Simulation summary

compound & symmetry & functional & remark & Sc3Te2S2–In3Te2S2 mixing energy (C2/m endmembers as reference) [meV atom⁻¹] \\
\hline
Sc2InTe2S2 & C2/m & PET-OMat-S (machine-learned potential) & doubtful: the cell and its end members may not have kept one structure & -14.07 \\